Simulation summary

With DFT-PBEsol, we obtain for the Ti-Ir-Al compound TiIrAl [P-62m] an enthalpy of formation of -0.85 eV/atom. Calculations on the Ag-Cu compound AgCu [Pm-3m] with optB88-vdW yield an enthalpy of formation of 0.12 eV/atom. Calculations on ordered Hg0.8Cd0.2S [R3m] with DFT (LDA) (remark: doubtful: it includes the strain energy of another functional's geometry) yield an enthalpy of formation of -0.31 eV/atom. With DFT-r2SCAN, we obtain for the Y-Zn-Ag compound Y6ZnAg [I4/mmm] an enthalpy of formation of -0.15 eV/atom. Calculations on ZnCN2 [R-3m] with PET-OMAD-S (machine-learned potential) yield an enthalpy of formation of -0.08 eV/atom. Calculations on HgZn2S3 [R3m] with DFT-PBEsol yield an enthalpy of formation of -0.57 eV/atom. Calculations on LaSi2NbO8 [I-4m2] with DFT (LDA) yield an enthalpy of formation of -3.16 eV/atom. With DFT-PBEsol, we obtain for the Cd-Zn-Al compound Cd4Zn2Al [I4/mmm] an enthalpy of formation of 0.15 eV/atom. Calculations on SrHg2O3 [Immm] with MACE-MPA-0 (machine-learned potential) yield an enthalpy of formation of -1.12 eV/atom. With DFT (LDA), we obtain for Ag2HgSnSTe3 [Cm] (remark: doubtful: it includes the strain energy of another functional's geometry) an enthalpy of formation of -0.11 eV/atom. With r2SCAN+D3(BJ), we obtain for KNa2LaI6 (potassium sodium lanthanum iodide) [R3] (remark: doubtful: it includes the strain energy of another functional's geometry) an enthalpy of formation of -1.84 eV/atom. Calculations on BeHg3S2Te2 [R3m] with SCAN (remark: doubtful: it includes the strain energy of another functional's geometry) yield an enthalpy of formation of -0.25 eV/atom. Calculations on BeZn2S2Se [I-4m2] with SOGGA yield an enthalpy of formation of -0.76 eV/atom. Calculations on In3P2 (indium phosphide) [P-3m1] with SOGGA11 yield an enthalpy of formation of -0.04 eV/atom. With DFT-r2SCAN, we obtain for Ta2CSi [Pmc21] an enthalpy of formation of -0.19 eV/atom. Calculations on AgCoP (silver cobalt phosphide) [F-43m] with RPA@PBEsol (remark: doubtful: it includes the strain energy of another functional's geometry) yield an enthalpy of formation of 0.26 eV/atom.